DFT results

## WF5 (tungsten pentafluoride) (space group C2/c, monoclinic)
r2SCAN+U+rVV10 results
mean Bader basin volume (W): 9.5 Å³
mean Bader basin volume (F): 13.9 Å³

## Fe2RuI8 (space group C2/m, monoclinic)
r2SCAN+U+rVV10 results
electron effective mass: 4.30 m_e

## CaS2O6 (space group R3, rhombohedral)
r2SCAN+rVV10 results
electron density of states mass: 1.7 m_e
effective density of conduction states at 300 K: 5.5e+19 per cm³
distance to the next conduction band: 0.69 eV
hole mass: 3.0 m_e
hole density of states mass: 12 m_e
effective density of valence states at 300 K: 1e+21 per cm³

## NbCr2B4 (space group Immm)
r²SCAN results
theoretical band gap: 0.00 eV